Simulation summary

crystal & space group & system & method & remark & result \\
\hline
Ba2ZnSeO6 & Fm-3m & - & r2SCAN & doubtful: so small a gap may close between the k-points & calculated band gap 0.08 eV \\
YSc4GaN6 & P2/m & +1.5% uniaxial strain along [100] & PBEsol & - & calculated smallest direct gap 0.225 eV \\
Cr5Ir & P4/mmm & -3% biaxial strain in the (100) plane & MS2 & doubtful: the run may have ended in a false, metastable or unconverged electronic or spin state & density of states within about 0.2 eV of the Fermi level 0.941 states/eV per atom; spin polarisation near the Fermi level 21.50 %; largest spin moment on one atom 1.221 μB \\
LiTlO & Pmmn & - & AM05 & - & mean electron effective mass 0.44 m_e \\
LaY3Ag4O4 & I4mm & +2% biaxial strain in the (100) plane & HSE06 & - & calculated band gap 0.00 eV \\
SnClF3 & Cmcm & at 4 GPa & LDA & - & volume 15.1 Å³/atom \\
BaAg2GeSSe3 & P1 & - & GW (G0W0 from r2SCAN) & - & calculated smallest direct gap 1.566 eV \\
Ti8Ru3Ag & P4/mmm & - & PBEsol & - & bulk modulus 159 GPa \\
Zr4GaSi & I422 & at 1.5 GPa & HSE12 & - & density of states within about 0.2 eV of the Fermi level 0.523 states/eV per atom \\
Nb2Re2STe7 & P3m1 & - & r2SCAN+rVV10 & - & volume 25.6 Å³/atom \\
YAsO4 & P21/c & - & vdW-DF-cx & - & calculated smallest direct gap 2.356 eV \\
Ti4NbMo3Fe4 & P2/m & at 4 GPa & PBEsol & - & density of states within about 0.4 eV of the Fermi level 1.080 states/eV per atom \\